Simulation summary

| formula | case | functional | remark | theoretical mean energy of the minority-spin N p level in the gap above the valence band edge [eV] | theoretical E_min − E_VBM of the minority-spin N p in-gap band [eV] | theoretical top of the minority-spin-channel N p defect band in the gap, referenced to the VBM [eV] | minority-spin in-gap N p level occupation [%] | localisation on N of the minority-spin N p defect level in the gap [%] |
|---|---|---|---|---|---|---|---|---|
| γ-InSe (R3m) with N on 3.12% of the Se sites (5.3×10²⁰ cm⁻³) | bulk layered crystal, periodic array of neutral dopants, site beside 3 In (in its layer's upper half, along z), at the undoped r2SCAN+rVV10 lattice, site symmetry 3m, no spin-orbit coupling | LAK on r2SCAN+rVV10 geometries | not checked against measurements; another form is close in energy, and other methods may prefer it; its carriers are neither clearly free nor bound; the valence band edge is ill-defined | 0.15 | 0.06 | 0.27 | 2.0 | 38 |